Crystal	System	Theory	Remark	Smallest-magnitude principal value of the ⁴⁷Ti hyperfine tensor [MHz]	Intermediate-magnitude principal value of the ⁴⁷Ti hyperfine tensor [MHz]	Largest-magnitude principal value of the ⁴⁷Ti hyperfine tensor [MHz]	Core-polarization contribution to the ⁴⁷Ti isotropic hyperfine coupling [MHz]
rutile (TiO2)	Mo incorporated on the Ti sublattice (Mo_{Ti}), charge -1, spin 3/2, about D2h symmetry, nucleus: Ti with 6 O at 1.92 to 2.00 Å, 3.56 Å from the atom with the most spin, mean of 4 alike	DFT-HSE06	hardly checked against measurements for such a metal; much of the isotropic part may be the PAW potential's error; the orbital term is left out, and may be large	-0.14	-0.60	-1.12	0.81